Calculated properties

When HfNiS₄Zr in #8 ((001) plane strained biaxially by +2%) is calculated with PET-OMat-S+D3(BJ) (machine-learned potential), the energy relative to the unstrained structure is 7.880 meV per atom and the mean in-plane normal stress in the tension-positive convention is 3.288 GPa.